{"formula": "tetragonal CdSnS2(110)", "sg": "P4/mmm", "case": "8.4 Å film", "xc": "PET-OMat-S (machine-learned potential)", "surface energy σ [J/m²]": 0.2}
{"formula": "BN", "sg": "F-43m", "observed": "band gap 6.4 eV (cubic)", "xc": "GW (G0W0@PBE)", "theoretical bandgap [eV]": 6.0}